Simulation summary

| compound | system | method | remark | result |
|---|---|---|---|---|
| amorphous In-Zn-O with In:Zn = 1:2 | H atom (neighbours Zn at 1.82 Å (which has 3 O), In at 1.95 Å (4 O), In at 2.17 Å (5 O); nearest O at 2.73 and 2.76 Å) at an O vacancy holding two H (charge +1; as two H on metals; the missing O was bonded to 2 In and 2 Zn; nearest metals Zn at 1.9 Å, In at 2.1 Å, In at 2.3 Å, Zn at 3.0 Å and Zn at 3.4 Å) | r²SCAN | a learned potential made the glass; this form is never the stable one in HSE06 | s-like net spin within the atom's PAW radius 0.006 electrons |
| amorphous Ga2O3 | O atom (neighbours Ga at 1.83 Å (which has 4 O), Ga at 1.92 Å (3 O), Ga at 1.92 Å (5 O); 3.17 Å from the defect) at an O vacancy (charge +1; the missing O was bonded to 2 Ga; nearest metals Ga at 1.9 Å, Ga at 2.9 Å, Ga at 3.1 Å, Ga at 3.4 Å and Ga at 3.5 Å) | LAK on r2SCAN geometries | a learned potential made the glass; this form is never the stable one in HSE06 | s-like net spin within the atom's PAW radius 0.009 electrons; p contribution to the atom's net spin in its projector augmented-wave (PAW) sphere 0.063 electrons |
| melt-quenched amorphous InGaZnO<sub>4</sub> (quench rate 270 K/ps) | O atom (neighbours Zn at 1.95 Å (which has 4 O), Zn at 1.97 Å (4 O), In at 2.21 Å (4 O), In at 2.49 Å (5 O); 3.15 Å from the defect) at an O vacancy (charge +1; the missing O was bonded to 1 In and 2 Zn; nearest metals Zn at 1.7 Å, In at 1.9 Å, Zn at 2.3 Å, In at 3.3 Å and Zn at 3.3 Å) | r²SCAN | a learned potential made the glass; it may ionize in a larger cell; this form is never the stable one in HSE06 | s-like net spin within the atom's PAW radius 0.009 electrons; p contribution to the atom's net spin in its projector augmented-wave (PAW) sphere 0.079 electrons |
| amorphous mixed oxide of indium, gallium and zinc in the atomic proportions 1:1:2 | In atom (neighbours O at 2.13, 2.14, 2.16, 2.19, 2.25 and 2.39 Å; nearest metal In at 2.98 Å; 5.56 Å from the defect) at an O vacancy holding one H (charge 0; as H on metal; the missing O was bonded to 1 In and 2 Zn; nearest metals Zn at 1.8 Å, Zn at 2.2 Å, Zn at 2.8 Å, In at 3.0 Å and Zn at 3.3 Å) | r²SCAN | a learned potential made the glass; it may ionize in a larger cell; this form is never the stable one in HSE06 | s-like net spin within the atom's PAW radius 0.007 electrons; p contribution to the atom's net spin in its projector augmented-wave (PAW) sphere 0.002 electrons; net spin of d character in the atom's projector augmented-wave sphere 0.001 electrons |
| amorphous mixed oxide of indium, gallium and zinc in the atomic proportions 1:4:1 | In atom (neighbours O at 2.03, 2.12, 2.24 and 2.25 Å; nearest metal Ga at 3.11 Å; 1.9 Å from the defect) at an O vacancy (charge +1; the missing O was bonded to 1 In and 1 Ga; nearest metals Ga at 1.9 Å, In at 1.9 Å, Ga at 2.7 Å, Zn at 3.0 Å and Ga at 3.6 Å) | HSE06 on r2SCAN geometries | a learned potential made the glass; this form is never the stable one in HSE06 | s-like net spin within the atom's PAW radius 0.066 electrons; p contribution to the atom's net spin in its projector augmented-wave (PAW) sphere 0.056 electrons; net spin of d character in the atom's projector augmented-wave sphere 0.010 electrons |
| amorphous mixed oxide of indium, gallium and zinc in the atomic proportions 1:3:6 | Zn atom (neighbours O at 1.90, 1.92, 1.94 and 2.02 Å; nearest metal Zn at 3.04 Å; 2.38 Å from the defect) at an O vacancy (charge +1; the missing O was bonded to 1 Ga and 3 Zn; nearest metals Zn at 1.8 Å, Ga at 1.8 Å, Zn at 2.4 Å, Zn at 2.7 Å and Zn at 3.3 Å) | HSE06 on r2SCAN geometries | a learned potential made the glass; this form is never the stable one in HSE06 | s-like net spin within the atom's PAW radius -0.001 electrons; p contribution to the atom's net spin in its projector augmented-wave (PAW) sphere -0.001 electrons; net spin of d character in the atom's projector augmented-wave sphere 0.006 electrons |
| amorphous Ga-Zn-O with Ga:Zn = 5:1 | O atom (neighbours Ga at 1.84 Å (which has 4 O), Ga at 1.89 Å (5 O), Ga at 2.03 Å (5 O); H at 1.88 Å; 1.88 Å from the defect) at interstitial H (charge 0; as H on metal; nearest metals Ga at 2.0 Å, Ga at 2.4 Å, Ga at 2.9 Å, Ga at 3.0 Å and Ga at 3.0 Å) | r²SCAN | a learned potential made the glass; this form is never the stable one in HSE06 | s-like net spin within the atom's PAW radius 0.009 electrons; p contribution to the atom's net spin in its projector augmented-wave (PAW) sphere 0.115 electrons |
| amorphous In-Ga-Zn oxide (In:Ga:Zn = 1:2:1) | In atom (neighbours O at 2.07, 2.09, 2.11, 2.15 and 2.34 Å; nearest metal Ga at 3.10 Å; 6.45 Å from the defect) at an O vacancy holding one H (charge 0; as H on metal; the missing O was bonded to 1 In and 2 Ga; nearest metals Ga at 1.9 Å, Ga at 1.9 Å, Zn at 3.0 Å, Ga at 3.1 Å and Ga at 3.2 Å) | LAK on r2SCAN geometries | a learned potential made the glass; this form is never the stable one in HSE06 | s-like net spin within the atom's PAW radius 0.005 electrons; p contribution to the atom's net spin in its projector augmented-wave (PAW) sphere 0.006 electrons; net spin of d character in the atom's projector augmented-wave sphere 0.007 electrons |
| amorphous In-Ga oxide (In:Ga = 2:1) | In atom (neighbours O at 2.09, 2.13, 2.14, 2.18, 2.25 and 2.50 Å; nearest metal Ga at 3.04 Å; 3.87 Å from the defect) at an O vacancy (charge +1; the missing O was bonded to 1 In and 2 Ga; nearest metals Ga at 1.8 Å, Ga at 2.1 Å, In at 2.3 Å, In at 3.1 Å and In at 3.5 Å) | LAK on r2SCAN geometries | a learned potential made the glass; it may ionize in a larger cell; this form is never the stable one in HSE06 | s-like net spin within the atom's PAW radius 0.001 electrons; p contribution to the atom's net spin in its projector augmented-wave (PAW) sphere -0.001 electrons; net spin of d character in the atom's projector augmented-wave sphere 0.000 electrons |
| amorphous mixed oxide of indium, gallium and zinc in the atomic proportions 2:1:2 | In atom (neighbours O at 2.01, 2.07, 2.08 and 2.09 Å; nearest metal Zn at 3.07 Å; 2.09 Å from the defect) at an O vacancy (charge +1; the missing O was bonded to 2 In and 1 Zn; nearest metals In at 2.0 Å, In at 2.1 Å, Zn at 2.3 Å, Zn at 2.9 Å and Ga at 3.6 Å) | HSE06 on r2SCAN geometries | a learned potential made the glass; it may ionize in a larger cell; this form is never the stable one in HSE06 | s-like net spin within the atom's PAW radius 0.026 electrons; p contribution to the atom's net spin in its projector augmented-wave (PAW) sphere 0.020 electrons; net spin of d character in the atom's projector augmented-wave sphere 0.009 electrons |
| amorphous Ga-Zn-O with Ga:Zn = 1:2 | O atom (neighbours Ga at 1.87 Å (which has 4 O), Ga at 1.89 Å (4 O), Zn at 2.01 Å (3 O); 2.61 Å from the defect) at an O vacancy (charge +1; the missing O was bonded to 4 Zn; nearest metals Zn at 1.8 Å, Zn at 2.4 Å, Zn at 2.5 Å, Zn at 2.5 Å and Ga at 3.2 Å) | r²SCAN | a learned potential made the glass; this form is never the stable one in HSE06 | s-like net spin within the atom's PAW radius 0.009 electrons; p contribution to the atom's net spin in its projector augmented-wave (PAW) sphere 0.037 electrons |
| amorphous In-Ga-Zn oxide (In:Ga:Zn = 4:1:1) | O atom (neighbours Ga at 1.93 Å (which has 4 O), In at 2.07 Å (4 O), In at 2.27 Å (6 O), In at 2.51 Å (6 O); 3.47 Å from the defect) at an O vacancy (charge +1; the missing O was bonded to 3 In and 2 Zn; nearest metals In at 2.4 Å, Zn at 2.4 Å, In at 2.5 Å, Zn at 2.5 Å and In at 2.6 Å) | r²SCAN | a learned potential made the glass; it may ionize in a larger cell; this form is never the stable one in HSE06 | s-like net spin within the atom's PAW radius 0.005 electrons; p contribution to the atom's net spin in its projector augmented-wave (PAW) sphere 0.048 electrons |